{"formula": "TS of the ligand exchange TiCl4(g) + Al(C2H5)3(g) → Ti(C2H5)Cl3(g) + Al(C2H5)2Cl(g)", "case": "singlet PES, step 1/2", "xc": "ωB97X-D3(BJ)", "distance between the Ti and Cl atoms whose bond is broken in the reaction [Å]": 2.22, "bond order (Mayer) of the Ti–Cl bond broken on going from reactants to products": 0.99, "distance between the Al and C atoms whose bond is broken in the reaction [Å]": 1.98, "bond order (Mayer) of the Al–C bond broken on going from reactants to products": 0.97, "distance between the Ti and C atoms that become bonded in the reaction [Å]": 3.23, "Mayer bond order of the Ti–C bond formed in the reaction": 0.08}
{"formula": "O interstitial in amorphous In-Ga-Zn-O (In:Ga:Zn = 2:1:3)", "case": "at a site where it rests at charge 0 as a peroxide ion, with O bonded to Zn at 1.90 Å, Zn at 2.05 Å, and O bonded to Zn at 2.08 Å, Zn at 2.12 Å, In at 2.14 Å", "xc": "HISS", "remark": "a learned potential made the glass; not checked against measurements, and a related check on crystals missed; one site in one model", "(0/2-) thermodynamic transition level below the conduction band edge [eV]": 1.41, "(0/2-) thermodynamic transition level above the valence band edge [eV]": 1.76}
{"formula": "B at the Σ5 (310)[001] symmetric tilt grain boundary in bcc Mo", "case": "1.27 solute atoms per nm²", "xc": "RPBE", "remark": "the same calculation in r2SCAN missed its lab check", "ΔE_seg of the lowest-energy segregation site vs. the most stable bulk Mo site (negative = favourable) [eV]": -3.13}
{"formula": "asymmetrical tilt boundary (0 1 -1)/(-4 5 -1) in face-centered cubic iridium, tilt axis [111], misorientation 49.1°", "xc": "PBEsol + Landauer transport", "remark": "the same calculation in r2SCAN missed its lab check; a form of nearly equal energy has another resistance", "RA [fΩ m²]": 0.568, "mean probability of electron backscattering into the (0 1 -1) grain for incidence from that grain [%]": 52.9, "mean probability of electron backscattering into the (-4 5 -1) grain for incidence from that grain [%]": 54.0, "Landauer G/A [×10¹⁵ S/m²]": 0.9423}
{"formula": "clean (0001) surface of ruthenium", "case": "RuO4 adsorbed on a full inhibitor layer of benzaldehyde (bound by benzaldehyde → C7H5O* + ½ H2; 2.5 per nm²), less one molecule per cell,, simulation cell cross-section 1.57 nm²", "xc": "r²SCAN+rVV10", "remark": "the adsorbed precursor has a lower state, perhaps behind a barrier", "closest O···Ru contact, O of the molecule to Ru of the surface [Å]": 1.92, "Ru height of the precursor above the pristine layer's top heavy atom [Å]": 0.5, "total Bader charge of the adsorbed molecule [e]": -1.91}
{"formula": "H loss from cyclo[CH2CH2CH2CH2CH2]* to the surface, giving cyclo[CH2CH2CH2CH2CH]* + H*, on Co/Si-terminated CoSi(100)", "xc": "r²SCAN+rVV10//rev-vdW-DF2", "remark": "the same calculation in rev-vdW-DF2 missed its lab check; the slab's lower magnetic state isn't used", "reaction barrier measured from the adsorbed reactant [eV]": 0.68, "ETS relative to the gas-phase reactant [eV]": -0.02}
{"formula": "SiO2 on Si0.75Ge0.25(110) strained to Si", "case": "O atom (bonded to 3 Si at 1.77 to 1.81 Å; 1.8 Å from the defect's centre; 3.7 Å into the amorphous SiO2 from the interface) at a Si dangling bond (backed by three O) (charge +1; 4.0 Å into the amorphous SiO2 from the interface) in a stack", "xc": "r²SCAN ΔSCF on HSE06 geometries", "remark": "atoms' shifts narrowly missed their lab check; one small model of the interface; atoms move off their sites", "O 1s core-level shift relative to the same atom in the defect-free structure [eV]": 2.77}
{"formula": "isolated Mg adatom on Cu(100)", "xc": "r²SCAN+rVV10", "nearest Cu neighbor distance at the minimum-energy binding site [Å]": 2.61, "had at the global-minimum site (zero at the clean surface's outermost atom) [Å]": 1.93, "Bader charge at the preferred adsorption site [e]": 1.09, "absolute Hirshfeld spin moment of the adatom at its most stable site [μB]": 0.00}
{"formula": "NH2/NH-terminated amorphous Si3N4 (4.3 NH2/nm², 4.3 NH/nm²)", "case": "(cyclopentadienyl)tris(dimethylamido)hafnium adsorbed on a full inhibitor layer of methanesulfonic acid (bound by MeSO3H + NH2* → CH3SO3* + NH3; 3.4 per nm²), simulation cell cross-section 1.16 nm²", "xc": "r²SCAN+rVV10", "remark": "not checked against measurements; one patch of a glass that a learned potential made; the slab has a lower form", "molecular adsorption energy (negative if bound) [eV]": -0.81}
{"formula": "B2 NiAl", "sg": "Pm-3m", "case": "Mo on Ni's site", "xc": "RPBE", "remark": "not checked against measurements", "one third of the trace of the isotropic elastic dipole tensor, Tr(P)/3 (positive if the defect expands the lattice) [eV]": 7.5}
{"formula": "F⁻ attack on a SiH3-SnH3 cluster representing SiGeSn with Si–Sn bond rupture in aqueous medium", "case": "3 extra explicit H2O, [etchant] = 1 M, associative pathway", "xc": "ωB97M-V/SMD//B3LYP-D4", "remark": "this method missed its lab check", "Gibbs free energy change from the separated reactants to the product complex at 25 °C [kJ mol⁻¹]": -16.6}
{"formula": "Cu2O(100) with bridging OH at an areal density of 5.6/nm², standing in for copper's native oxide", "case": "reaction O-H* + HfCl4 → O-HfCl3* + HCl at a full inhibitor layer of aniline (bound by aniline + OH* → C6H6N* + H2O; 4.2 per nm²), less one molecule per cell,, simulation cell cross-section 1.43 nm²", "xc": "optB88-vdW//r²SCAN+rVV10", "remark": "not checked against measurements", "ETS relative to the separated reactants [eV]": -0.51, "ΔE‡ (from the adsorbed state) [eV]": 0.73, "transition-state energy difference between the inhibited and uninhibited surfaces (inhibited − uninhibited, each at its best site) [eV]": 0.17, "reaction energy with the products still adsorbed, referenced to the separated reactants [eV]": -0.72, "ΔE_rxn (separated reactants → separated products) [eV]": -0.55}